Computed values

When Lu₂O₂(CO₃) (Cmcm) is calculated with DFT (r2SCAN), the calculated Eg is 4.99 eV.
We ran HSEsol on Ba₃AgCdS₃F₃ (C222) and found that its heat of formation is -2.47 eV per atom.